Q: What does GGA-PBEsol give for a neutral gold-on-lanthanum antisite (Au$_{La}$) in Ba$_{3}$LaAu$_{4}$ (space group P4/mmm) (32-site supercell)?
A: The density of states within about 0.4 eV of the Fermi level is 0.726 states/eV per atom.

Q: What does DD-PBE0 give for Mg5STeSe3 (space group Cm)?
A: The computed band gap is 3.17 eV.

Q: What does HSE give for a neutral oxygen interstitial (O$_{i}$) in Ca$_{3}$SnSe$_{4}$ (space group Cmmm) (32-atom cell, chemical potentials of the pure elements) (remark: doubtful: it includes the strain energy of another functional's geometry)?
A: The formation energy is -0.68 eV.

Q: What does GGA-PBEsol give for MoCoNi$_{2}$Si$_{5}$ (space group Imm2)?
A: The lowest optical phonon at the zone centre (negative if imaginary) is 117.5 cm⁻¹.

Task: estimate the HSE result for La$_{3}$Al$_{3}$Si(010) surface (space group Imm2) (4.4-Å-thick slab).
Answer: work function 3.08 eV

Task: estimate the r²SCAN result for Ti$_{4}$Pt$_{3}$ (space group R$\bar{3}$).
Answer: lattice constant a 12.03 Å and lattice constant c 5.310 Å

Task: estimate the GGA-PBEsol result for Au$_{4}$Ag(110) surface (space group C2/m) (10.3-Å-thick slab).
Answer: density of states within about 0.2 eV of the Fermi level 0.273 states/eV per atom

Task: estimate the vdW-DF-C09 result for ordered Mg$_{0.8}$Cd$_{0.2}$Te(11$\bar{2}$0) surface (space group R3m) (6.8-Å-thick slab).
Answer: computed band gap 2.36 eV

Task: estimate the r²SCAN-L result for TiAl$_{5}$ (space group C2/m).
Answer: density of states within about 0.2 eV of the Fermi level 0.677 states/eV per atom

Task: estimate the HSE12 result for CaYRh$_{4}$Sn$_{2}$(11$\bar{2}$0) surface (space group P$\bar{6}$m2) (6.7-Å-thick slab).
Answer: computed band gap 0.00 eV

Q: What does r²SCAN+SOC give for Cd substituting for Au in AuCu (space group Pm-3m) (1 in 16)?
A: The density of states within about 0.4 eV of the Fermi level is 0.275 states/eV per atom.

Q: What does r²SCAN give for the (11-20) surface of LiAuH2 (space group R-3m) (14.1 Å film) (remark: doubtful: the k-points may have missed a band edge, or a crossing of bands)?
A: The computed smallest direct gap is 1.407 eV.

Task: estimate the GGA-PBEsol result for a cesium substitutional on potassium (Cs$_{K}$) (next to 4 Ag, 4 As, 4 K and 3 Na) in K$_{3}$NaAg$_{2}$As$_{2}$ (space group Pm) (1 out of 12).
Answer: computed widest gap near the Fermi level 0.933 eV and computed gap between filled and empty levels 0.933 eV

Task: estimate the r²SCAN result for Hg substituting for In (12-fold site) in LaFeIn5 (space group P4/mmm) (1 in 20) (remark: not the ground state).
Answer: substitution energy 0.13 eV

Q: What does r²SCAN give for a carbon substitutional on boron (C$_{B}$) in Mg$_{2}$Rh$_{5}$GaB$_{2}$ (space group P4/mbm) (1 out of 8)?
A: The lattice constant a is 9.337 Å, the lattice constant c is 2.903 Å, the mean distance from the doped site to its 6 nearest neighbours is 2.130 Å and the change in volume per atom is -0.199 %.

Q: What does r²SCAN give for TaWSSe$_{3}$ (space group P3m1)?
A: The density of states within about 0.4 eV of the Fermi level is 0.340 states/eV per atom.